Simulation summary

tetragonal IrGa₄Al (space group I4/mcm) | r2SCAN meta-GGA | average volume per atom: 16.6 Å³ per atom
rhombohedral BiVO₃ (space group R3c) | r2SCAN meta-GGA | average volume per atom: 12.3 Å³ per atom